Compound	Case	Method	Remark	Result
oxygen vacancy complexed with chlorine in the vicinity of the interface of amorphous Al$_2$O$_3$ with bixbyite-type In$_2$O$_3$(001)	5.2 Å from interface 1 on the amorphous Al$_2$O$_3$ side	HISS	one site in one model; the defect moves or rebonds away from this site; not checked against measurements	chlorine binding energy (positive when bound, relative to the free atom) for a charge-conserving reaction at q = +1 3.47 eV; energy gain on capture of a neutral Cl atom from vacuum (Fermi level at the CBM of In$_2$O$_3$ in the bixbyite structure, positive if exothermic) 3.47 eV
an O vacancy with added Cl near the interface of amorphous Al2O3 on amorphous InGaZnO4	2.0 Å into the amorphous Al2O3 from interface 1	DFT-HSE06	one site in one model; not checked against measurements	chlorine binding energy (positive when bound, relative to the free atom) for a charge-conserving reaction at q = +1 4.04 eV
missing O atom with Cl added, near the boundary of amorphous HfO$_2$ on amorphous In$_3$GaZn$_2$O$_8$	0.1 Å from interface 1 on the amorphous HfO$_2$ side	DFT-HSE06	one site in one model; a lower structure may be missing; not checked against measurements	chlorine binding energy (positive when bound, relative to the free atom) for E$_F$ at the top of the valence band of amorphous In$_3$GaZn$_2$O$_8$ -0.35 eV; E$_{bind}$ of Cl (isolated-atom reference, positive = stable against loss of the atom), E$_F$ at mid-gap of amorphous In$_3$GaZn$_2$O$_8$ 0.78 eV; dissociation energy for release of a free Cl atom, E$_F$ = E$_{CBM}$ of a-In$_3$GaZn$_2$O$_8$ 1.91 eV
Si dangling bond (backed by two O and one Ge) with added Cl near the interface of SiO2 on Ge(001)	1.1 Å from interface 2 on the amorphous SiO$_2$ side	DFT-HSE06	one site in one model; a nearby site is lower; a lower state of another sort isn't counted; the site was built around H, so may be tight; a lower structure may be missing; not checked against measurements	chlorine binding energy (positive when bound, relative to the free atom) for a charge-conserving reaction at q = 0 4.27 eV
missing O atom with Cl added, near the boundary of amorphous HfO$_2$ on amorphous In$_2$O$_3$	6.5 Å from interface 1 on the amorphous In$_2$O$_3$ side	HISS	one site in one model; not checked against measurements	chlorine binding energy (positive when bound, relative to the free atom) for a charge-conserving reaction at q = +1 4.24 eV
As dangling bond (backed by one As, one Ga and one In) with added Cl near the interface of Al2O3 on As-terminated In0.5Ga0.5As(001)	distance from interface 1 0.9 Å, within In$_{0.5}$Ga$_{0.5}$As, upper (001) face ending in As and adjoining Al$_2$O$_3$	HISS	one site in one model; the carrier is trapped on other atoms nearby; the site was built around H, so may be tight; a lower structure may be missing; the passivant doesn't stay bonded at the defect; the defect moves or rebonds away from this site; not checked against measurements	E$_{bind}$(Cl) (relative to the isolated atom, ε$_F$ at the VBM of In$_{0.5}$Ga$_{0.5}$As, positive if exothermic) 2.72 eV
an O vacancy with added Cl near the interface of amorphous SiO2 on amorphous InGaZnO4	1.2 Å into the amorphous InGaZnO4 from interface 2	DFT-HSE06	one site in one model; not checked against measurements	chlorine binding energy (positive when bound, relative to the free atom) for a charge-conserving reaction at q = +1 3.93 eV; chlorine binding energy (positive when bound, relative to the free atom) for a charge-conserving reaction at q = 0 2.45 eV; dissociation energy for release of a free Cl atom, E$_F$ = E$_{CBM}$ of a-InGaZnO$_4$ 3.09 eV
a Si dangling bond (backed by two Si and one O) with added Cl near the interface of HfO2 on Si(001)	0.6 Å into the Si from interface 2, the lower (001) face of Si against HfO2	DFT-r2SCAN	one site in one model; the site was built around H, so may be tight; a lower structure may be missing; not checked against measurements	chlorine binding energy (positive when bound, relative to the free atom) for a charge-conserving reaction at q = 0 4.22 eV; Cl detachment energy to a free atom (electron chemical potential at the Si valence band top, positive if bound) 4.21 eV; E$_{bind}$ (isolated Cl atom reference, E$_F$ = E$_V$ + E$_g$/2 of Si, > 0 if bound) 4.22 eV; E$_{bind}$ (isolated Cl atom reference, E$_F$ = E$_{CBM}$(Si), > 0 if bound) 4.21 eV